DFT results

r²SCAN gives a Zn atom (neighbours O at 1.96, 1.98, 2.07 and 2.24 Å; H at 1.68 Å; nearest metal Zn at 2.74 Å; 1.68 Å from the defect) at two interstitial H from a split H2 (charge 0; as one H on metal and a hydroxyl; the metals nearest to either H are Zn at 1.7 Å, Zn at 1.8 Å, Ga at 2.3 Å, Zn at 2.5 Å and In at 2.7 Å) in amorphous In-Ga-Zn-O (In:Ga:Zn = 1:3:6) (remark: not checked against measurements; a learned potential made the glass; with the core hole its sign may differ) an initial-state Zn 1s binding-energy shift (relative to its element's mean in the defect-free film) of 0.16 eV and an initial-state Zn 1s binding-energy shift (relative to the same atom without the defect) of 0.00 eV.
r²SCAN predicts that a Zn atom (neighbours O at 1.94, 1.94, 1.98, 2.05 and 2.50 Å; nearest metal Ga at 2.78 Å) in amorphous In-Ga-Zn oxide (In:Ga:Zn = 2:1:3) (defect-free, quenched sample 4) (remark: not checked against measurements; a learned potential made the glass) has an initial-state Zn 1s binding-energy shift (relative to its element's mean in the defect-free film) of 0.07 eV.